Computed values

fluorinated monoclinic HfO2(-111), with 18.3 F per nm², surface Hf atom (bonded to 4 F and O, and to O and C of the adsorbate; 0.2 Å below the adsorbate-free surface's top heavy atom) beside intact adsorbed AlMe2(OiPr), coverage 0.76 per nm² by r2SCAN ΔSCF on r2SCAN+rVV10 geometries (remark: its lab check passed, but had no case like this; the surface is metastable, as it has a lower form; a bond of the surface opens; less sure, as electrons probably drifted into a level that the hole pulls down; less sure for a transition metal in a compound) => Hf 4f7/2 relative binding energy (substrate line set to zero) 1.19 eV, screening component of the substrate-referenced hafnium 4f7/2 binding-energy shift 0.54 eV